ruthenium iridium oxide RuIrO₄ (No. 65), +1% [010] uniaxial strain; optB88-vdW; density of states within about 0.2 eV of the Fermi level 0.485 states/eV per atom; energy relative to the unstrained cell 1.404 meV/atom; uniaxial stress, positive in tension 4.241 GPa
nickel antimonide Ni₃Sb₂ (No. 72); hybrid DFT (HSE06); density of states within about 0.2 eV of the Fermi level 0.333 states/eV per atom
Ge₃Si₂C (No. 8), at 12 gigapascals; DFT (r2SCAN); density of states within about 0.2 eV of the Fermi level 0.073 states/eV per atom
Fe₆CAs₂ (No. 162), at 10 gigapascals; hybrid DFT (HSE06) (remark: doubtful: it relaxed to a cell whose proportions differ from the given one's by over 8%); density of states within about 0.2 eV of the Fermi level 0.359 states/eV per atom; spin polarisation near the Fermi level -56.59 %; largest spin moment on one atom 2.944 μB
Pt₄Ag₃Sn intermetallic (No. 139), (110)-plane biaxial strain: +1.2%; SG4 (remark: doubtful: the k-mesh, or the interpolation on it, may be too coarse); density of states within about 0.2 eV of the Fermi level 0.356 states/eV per atom
AgCu₇ intermetallic (No. 10); DFT-PBEsol; density of states within about 0.2 eV of the Fermi level 0.278 states/eV per atom
Sc2C (P-3m1); rVV10; density of states within about 0.2 eV of the Fermi level 0.902 states/eV per atom; mean Fermi velocity 1.960 10⁵ m/s
Nb₂Co₂In intermetallic (No. 127), +3% [100] uniaxial strain; DFT (r2SCAN); density of states within about 0.2 eV of the Fermi level 0.750 states/eV per atom; energy relative to the unstrained cell 6.717 meV/atom; uniaxial stress, positive in tension 4.480 GPa
tantalum iron boride TaFeB (No. 63), at 8 gigapascals; r2SCAN+rVV10; density of states within about 0.2 eV of the Fermi level 0.291 states/eV per atom; spin polarisation near the Fermi level -6.77 %; largest spin moment on one atom 2.418 μB
Mg₂In₂O₃Te₂ (No. 164); BEEF-vdW (remark: doubtful); density of states within about 0.2 eV of the Fermi level 0.354 states/eV per atom
BaRh₂Sn intermetallic (No. 194), (10-10)-plane biaxial strain: -3%; hybrid DFT (HSE06); density of states within about 0.2 eV of the Fermi level 0.307 states/eV per atom; energy relative to the unstrained cell 16.04 meV/atom; mean in-plane stress, positive in tension -3.695 GPa
Ga₃AlNSb₃ (No. 160); OFR2; density of states within about 0.2 eV of the Fermi level 0.157 states/eV per atom
W₂Co₃Ag₃ intermetallic (No. 38); TM; density of states within about 0.2 eV of the Fermi level 1.017 states/eV per atom
MoAs2 (Cmc21), at 6 GPa; rMS-RPBEl; density of states within about 0.2 eV of the Fermi level 0.165 states/eV per atom
gold, (111)-plane biaxial strain: +0.75%; rSCAN; density of states within about 0.2 eV of the Fermi level 0.271 states/eV per atom; mean Fermi velocity 14.31 10⁵ m/s; mean in-plane stress, positive in tension 0.580 GPa
Pt₃AgCd₂ intermetallic (No. 123); DFT-PBEsol; density of states within about 0.2 eV of the Fermi level 0.332 states/eV per atom; shear modulus (Hill average) 55.66 GPa; Young's modulus (Hill average) 151.1 GPa; elastic constant C11 268.3 GPa; elastic constant C12 103.7 GPa; elastic constant C13 157.8 GPa
gold nickel indium antimonide AuNi₂InSb (No. 156); DFT (LDA); density of states within about 0.2 eV of the Fermi level 0.396 states/eV per atom
Hf₂Pt₃Cu₃ intermetallic (No. 47); hybrid DFT (HSE06); density of states within about 0.2 eV of the Fermi level 0.418 states/eV per atom
ScHfBi intermetallic (No. 139); MS2; density of states within about 0.2 eV of the Fermi level 0.919 states/eV per atom
CaMgAu2Si2 (P-3m1); DFT (LDA); density of states within about 0.2 eV of the Fermi level 0.339 states/eV per atom
Au₂Bi₃ intermetallic (No. 194); mBEEF; density of states within about 0.2 eV of the Fermi level 0.443 states/eV per atom
Ag2AuSn (P3m1), on the lattice of Ag2CuSn; DFT (LDA); density of states within about 0.2 eV of the Fermi level 0.309 states/eV per atom
titanium chromium sulfide TiCr₂S₆ (No. 12), +0.75% [010] uniaxial strain; TASK; density of states within about 0.2 eV of the Fermi level 0.389 states/eV per atom; spin polarisation near the Fermi level 55.97 %; largest spin moment on one atom 3.026 μB
molybdenum iridium silicide MoIrSi (No. 189); DFT (r2SCAN); density of states within about 0.2 eV of the Fermi level 0.825 states/eV per atom
bismuth phosphide (No. 12), at 0.5 gigapascals; DFT (r2SCAN); density of states within about 0.2 eV of the Fermi level 0.227 states/eV per atom; mean Fermi velocity 10.06 10⁵ m/s
vanadium platinum sulfide VPt₂S₆ (No. 164); OFR2; density of states within about 0.2 eV of the Fermi level 0.300 states/eV per atom; spin polarisation near the Fermi level 70.54 %; largest spin moment on one atom 1.309 μB
Y₄Ag₃Hg intermetallic (No. 123); DFT-PBEsol; density of states within about 0.2 eV of the Fermi level 0.762 states/eV per atom
Zr₄CoNiGe₂Si₂ (No. 8); hybrid DFT (HSE06); density of states within about 0.2 eV of the Fermi level 0.396 states/eV per atom
Mn₃CuAl₄ intermetallic (No. 47); r2SCAN+SOC; density of states within about 0.2 eV of the Fermi level 0.571 states/eV per atom; largest spin moment on one atom 2.924 μB; largest orbital moment on one atom, in size 0.018 μB
fluorite-type PtSn2 (Fm-3m); MS1; density of states within about 0.2 eV of the Fermi level 0.317 states/eV per atom; mean Fermi velocity 9.056 10⁵ m/s
Lu₄ScGa₅ intermetallic (No. 123); MS-B86bl; density of states within about 0.2 eV of the Fermi level 0.466 states/eV per atom
Mg3Rh4Ga (P4/mmm); DFT-PBEsol (remark: doubtful); density of states within about 0.2 eV of the Fermi level 0.462 states/eV per atom